DFT results

Task: estimate the HSE06 on r2SCAN geometries result for an O atom (neighbours Ga at 1.90 Å (which has 3 O), In at 2.12 Å (5 O), In at 2.12 Å (5 O); 3.16 Å from the defect) at an O vacancy holding one H (charge -1; as H on metal; the missing O was bonded to 2 In and 1 Ga; nearest metals In at 1.9 Å, In at 2.5 Å, Ga at 3.1 Å, Ga at 3.7 Å and Ga at 3.8 Å) in amorphous-phase InGaZnO₄ (remark: such values missed their lab check; a learned potential made the glass; it may ionize in a larger cell; metals trap two of the electrons, and in HSE06 such forms are almost never as stable as charge +1).
Answer: quadrupole coupling C_Q of ¹⁷O 5.00 MHz and field-gradient asymmetry η 0.57

Task: estimate the CCSD(T)//ωB97X-D3(BJ) result for the gas-phase dissociation SnMeI3 → SnI3 + CH3 (remark: not checked against measurements).
Answer: bond dissociation energy at 0 K 2.65 eV

Task: estimate the scalar-relativistic Hartree-Fock result for an isolated pair of neutral K and Rb atoms (lowest electronic state found, spin-unrestricted) (remark: unlike r2SCAN's).
Answer: net number of unpaired spins (0.9 Å apart) 4

Q: What does PBEsol give for polar Pca2₁ orthorhombic HfO₂ (-2% biaxially strained (011) film, homogeneous polarization reversal along the T-phase path) (remark: the same calculation in r2SCAN+rVV10 missed its lab check; real films switch at far lower fields)?
A: The intrinsic coercive field from the path's steepest slope (forward) is 18.0 MV/cm and the intrinsic coercive field from the path's steepest slope (backward) is 17.5 MV/cm.

Task: estimate the r²SCAN result for interstitially incorporated Au in amorphous Ti₃₇Al₂₇C₃₆ (atom relaxed after insertion at the largest voids, unweighted mean over sites) (remark: a learned potential made the glass).
Answer: magnetic moment of Au (at rest) 0.0 μB and distance from Au to its nearest atom (at rest) 2.43 Å

Task: estimate the r2SCAN+rVV10//rev-vdW-DF2 result for the CH₃O-covered Si-terminated C49-TiSi₂(021) surface (cell axes a < c < b) (1.36 nm² of surface per periodic cell) (remark: not checked against measurements; the surface itself rearranges; at best metastable in rev-vdW-DF2; may be far too high, as forms that rebuild the surface were set aside).
Answer: mean formation energy per adsorbate (11.1 per nm², against CH4(g), H2O(g) and H2(g)) 0.30 eV and mean formation energy per adsorbate (13.3 per nm², against CH4(g), H2O(g) and H2(g)) 0.81 eV

Task: estimate the rev-vdW-DF2//r2SCAN+rVV10 result for 4H-SiC(0001), with one OH on each top Si atom, after replacing 6.1 OH per nm² by Cl (0.98 nm² cell) (remark: on the hexagonally stacked one of this polytype's two terraces; r2SCAN+rVV10 missed its lab check on level shifts; the starting surface has a lower form).
Answer: shift of the vacuum level from the unmodified surface (against the potential deep in the slab) 0.71 eV

Q: What does r2SCAN+rVV10 give for Si₂H₆ adsorbed on a β-Si₃N₄(0001) surface terminated with 6.0 NH₂ nm⁻² and 6.0 NH nm⁻² (molecular adsorption, coverage 0.67 nm⁻²)?
A: The vacuum level shift on adsorption is 0.27 eV.

Task: estimate the PBEsol ΔSCF on r2SCAN+rVV10 geometries result for a Br atom (bonded to Ge; one of 4 alike) of gaseous germanium tetrabromide (GeBr4) (molecule in isolation).
Answer: core-level Br 3d5/2 binding energy (from the vacuum level, calibrated to one measured line) 76.38 eV and core-level Br 3d5/2 binding-energy shift (relative to Br bonded to H in gaseous HBr) -0.98 eV

Q: What does transition-state theory on RPBE with r2SCAN+rVV10's prefactor give for a single Cu adatom on the Ru_0.75Ta_0.25 top layer of Ru(0001) (remark: not checked against measurements; the added element's arrangement is assumed)?
A: The rate per path of hopping in the easiest direction (25 °C) is 4.9e+07 s⁻¹, the rate per path of hopping in the easiest direction (100 °C) is 4.1e+08 s⁻¹, the rate per path of hopping in the easiest direction (250 °C) is 4.6e+09 s⁻¹ and the rate per path of hopping in the easiest direction (400 °C) is 1.8e+10 s⁻¹.

Q: What does r2SCAN ΔSCF on r2SCAN+rVV10 geometries give for an O atom (in C7H12NOZr; bonded to H and Zr, and to Zr of the surface) of the adsorbed product of the step O-Zr(C5H5)(NMe2)2* + H2O → O-Zr(C5H5)(NMe2)(OH)* + HNMe2 (earlier: ZrCp(NMe2)3 binds at O-H and loses NMe2 as HNMe2) on hydroxylated monoclinic ZrO₂ (1̄11) facet with 4.5 μ-OH groups per nm² (adsorbed at an areal density of 0.75/nm²) (remark: not checked against measurements; the product may have lower forms)?
A: The core-level O 1s binding-energy shift (relative to O bonded to 2 H in gaseous H2O) is -3.24 eV, the initial-state part of the O 1s shift (relative to O bonded to 2 H in gaseous H2O) is 0.17 eV and the final-state (screening) part of the O 1s shift (relative to O bonded to 2 H in gaseous H2O) is -3.41 eV.

Q: What does transition-state theory on RPBE//r2SCAN+rVV10 give for the etch step *MoI2 + *I → MoI3(g) (the Mo is an adatom, and takes I from the terrace) on Mo(110) with 3.6×10¹⁴ cm⁻² I adsorbed on the terrace (simulation cell with a 1.12 nm² cross-section parallel to the surface) (remark: not checked against measurements; a higher saddle may lie on the way; another form of the site takes a further ligand with no barrier; the products lie above the transition state)?
A: The log10 of the rate constant of crossing the barrier in s⁻¹ (25 °C) is 7.7, the log10 of the rate constant of crossing the barrier in s⁻¹ (250 °C) is 9.7 and the log10 of the rate constant of crossing the barrier in s⁻¹ (600 °C) is 10.7.